Calculated properties

With r2SCAN+U, we obtain for NaLiWCl₆ (space group P3̄1c) a net moment of 0.00 μB per atom.
With r2SCAN shifted to the HSE06 gap, we obtain for NaCu₂O₂ (space group Pnma) a calculated onset above band gap of 0.17 eV, an onset of direct absorption at 10 per μm of 3.05 eV, a direct absorption at 589 nm of 0.00 per μm and an efficiency of an ideal solar cell 0.5 μm thick by direct absorption of 7.0 %.
Calculations on Ti₂MnRh₂CuAl₂ (space group P4̄m2) with r2SCAN meta-GGA (remark: metallic, and in good metals electrons carry most of the heat) yield a bulk over shear modulus of 1.91, a longitudinal sound speed of 6.70 km/s, a transverse sound speed of 3.72 km/s, a mean sound speed of 4.14 km/s, a Debye temperature of 519 K and a minimum lattice thermal conductivity of 1.4 W/(m K).
Calculations on Ag₅MgS₄ (space group Immm) with r2SCAN meta-GGA yield an interband ε2 (3 eV) of 3.9 and an interband ε2 (5 eV) of 8.0.
Calculations on MgGa₃ (space group Pm3̄m) with r2SCAN meta-GGA yield a states at the Fermi level per eV per atom of its element (Ga 4s) of 0.10 and a states at the Fermi level per eV per atom of its element (Ga 4p) of 0.25.
With r2SCAN meta-GGA, we obtain for Zr2TaMo3 (space group R-3m) a mean Bader charge (Zr) of 1.39 e, a mean Bader charge (Ta) of -0.15 e and a mean Bader charge (Mo) of -0.87 e.
Calculations on CsMgNiCl₆ (space group C2) with r2SCAN+U+rVV10 shifted to the HSE06 gap yield a refractive index at long wavelengths of 1.96, an electronic permittivity of 3.84, a refractive index at 589 nm of 1.25, a birefringence at long wavelengths of 0.452, a birefringence at 589 nm of 0.639 and an onset of direct absorption at 1 per μm of 1.51 eV.
With r2SCAN meta-GGA, we obtain for Nb₃CoAl₃Ge₂ (space group P6̄2m) a field gradient Vzz (Nb) of -2.56 ×10²¹ V/m², a field gradient's asymmetry (Nb) of 0.45, a quadrupole coupling size (Nb) of 19.8 MHz, a highest NQR line (Nb) of 3.25 MHz, a field gradient Vzz (Co) of -2.93 ×10²¹ V/m² and a field gradient's asymmetry (Co) of 0.00.